- Ba2PtSe (P4/mmm): DFT-PBEsol (remark: doubtful) static dielectric constant ε0 21
- Bi2O2Te (I4/mmm), +1.6% (110) biaxial strain, out-of-plane dimension fixed: hybrid DFT (HSE06) computed direct band gap 1.508 eV, E_strain 5.786 meV per atom, average in-plane stress (tensile positive) 2.758 GPa